DFT results

(0001) surface of wurtzite CoO bearing 5.7 bridging OH groups per square nanometre, representing cobalt native oxide, reaction Ru(EtCp)2 → C14H17Ru* + H* (by C-H scission; Ru(EtCp)2 = bis(ethylcyclopentadienyl)ruthenium) at a full inhibitor layer of aniline (bound by aniline + OH* → C6H6N* + H2O; 3.6 per nm²), lateral cell area 1.40 nm², under 10 Pa of gas / transition-state theory on optB88-vdW//r2SCAN+rVV10 (remark: not checked against measurements; an unconfirmed saddle; this method nearly closes the oxide's gap; with estimated vibrations) / Ea(from adsorbed state, 250 °C) in the Arrhenius rate law 1.58 eV / log k (base 10, k in s⁻¹) for the surface reaction from the adsorbed state at 250 °C -2.1 / log10(r_fwd / s⁻¹) per site at 250 °C, reverse reaction neglected -8.0
cassiterite (tin dioxide), copper in an interstitial position, ground-state configuration along the migration path / r²SCAN (remark: not checked against measurements) / P_min (q = +1, EF at VBM), lowest principal value of the elastic dipole tensor Pij (P > 0 for expansion) 10.1 eV / middle principal elastic dipole moment at charge +1, Fermi level at VBM (sign convention: positive expands the crystal) 10.4 eV / largest elastic dipole eigenvalue at charge +1, Fermi energy at the valence-band maximum (positive if the lattice expands) 15.9 eV
Zn₀.₆₇Mg₀.₃₃O (wurtzite), Ga content 12.5% of cation sites, compensating cation vacancies 6.25% of cation sites, unstressed single-domain crystal, disorder represented by a single Zn₂₃Mg₁₆Ga₆O₄₈ quasirandom cell / LDA (remark: the same calculation in r2SCAN+rVV10 missed its lab check) / piezoelectric tensor component d33 29.7 pm/V / piezoelectric tensor component d31 -12.0 pm/V / piezoelectric tensor component d15 -10.6 pm/V / thin-film piezoelectric coefficient d33,f along c, substrate-clamped 12.83 pm/V
bare Mo(110), reaction NMe2* → MeN=CH2* + H* (ligand's decomposition on a metal; following HNMe2 → NMe2* + H), 1.12 nm² cell / transition-state theory on r2SCAN+rVV10 / log10(k/s⁻¹) at 100 °C 6.6 / log10(k/s⁻¹) at 200 °C 7.9 / log10(k/s⁻¹) at 300 °C 8.8 / log10(k/s⁻¹) at 400 °C 9.4
the first transition state in the aqueous cleavage of the Si-C bond of Si(CH2SiH3)F2-CH2SiH3 (a cluster model of SiC or SiCO) by acid hydrolysis with H3O⁺, 3 further explicit waters, etchant at 1 mol/L, direct path with no adduct; at this point: H transfer / B3LYP-D4/C-PCM / silicon–carbon separation along the bond to the leaving group 1.899 angstrom / magnitude of the imaginary frequency ν‡ 616 1/cm
the gas-phase dissociative ionization e⁻ + SiH2Me2 → SiH2Me + CH3⁺ + 2 e⁻ / CCSD(T)//ωB97X-D3(BJ) (remark: not checked against measurements) / thermodynamic energy threshold E_thr at 0 K 13.62 eV
clean W(110), reaction HfCp(NMe2)3 → Hf(C5H5)(NMe2)2* + NMe2* (HfCp(NMe2)3 = (cyclopentadienyl)tris(dimethylamido)hafnium) at a full inhibitor layer of butanethiol (bound by BuSH → C4H9* + S* + ½ H2; 2.7 per nm²), 1.48 nm² of surface per supercell / r2SCAN+rVV10 (remark: not checked against measurements; the inhibitors move aside, over an unknown barrier) / reaction energy to the adsorbed products, relative to the separated reactants 0.54 eV
amorphous 2:1:1 indium-gallium-zinc oxide, In atom (with a share of the trapped electrons; neighbours O at 2.10, 2.27 and 2.53 Å; nearest metal Zn at 2.60 Å; 3.08 Å from the defect) at interstitial H (charge -1; as a hydroxyl; nearest metals In at 2.6 Å, In at 2.6 Å, Ga at 2.6 Å, In at 3.0 Å and In at 3.1 Å) / HSE06 on r2SCAN geometries (remark: such values missed their lab check, which had only other elements; a learned potential made the glass; it may ionize in a larger cell; metals trap two of the electrons, and in HSE06 such forms are almost never as stable as charge +1; includes a lasting rearrangement of the glass) / C_Q(¹¹⁵In) -414 MHz / quadrupolar asymmetry 0.34
adlayer of N(CH₃)₃ on the Al-terminated (100) surface of NiAl, slab area 1.0 × 10⁻¹⁴ cm² per cell / optB88-vdW//rev-vdW-DF2 (remark: not checked against measurements) / mean adsorption energy per adsorbate at 1.0 per nm² (negative values mean binding) -1.25 eV / mean adsorption energy per adsorbate at 2.0 per nm² (negative values mean binding) -1.12 eV / mean adsorption energy per adsorbate at 3.0 per nm² (negative values mean binding) -1.01 eV
clean TiN(100), ordered monolayer of the thiol C6H6S (R-SH → RS* + ½ H2, R = phenyl), 3.2 molecules/nm², 2 per cell / rev-vdW-DF2 / avg. no. of bonds to substrate 2 per molecule / average S–Ti bond length (molecule–surface) 2.59 angstrom / adsorbate–surface C–Ti bond length 2.69 angstrom
anatase TiO₂:Ga,W (2 Ga and 1 W at Ti sites, 8-formula-unit cell), lowest-energy arrangement identified, zero stress, space group Cm (No. 8) / r2SCAN+rVV10 (remark: not checked against measurements) / shortest lattice parameter 3.765 angstrom / median of the lattice constants a, b and c 3.779 angstrom / maximum cell edge length, max(a, b, c) 9.632 angstrom / V/f.u. 34.26 Å3 / maximum deviation of the atoms from their ideal crystallographic positions 0.09 angstrom
water-solvated Si(GeH₃)(SiH₃)₂-H, prior to attack on the bond marked by the dash / B3LYP-D4/C-PCM / silicon–hydrogen separation along the bond to the leaving group 1.491 angstrom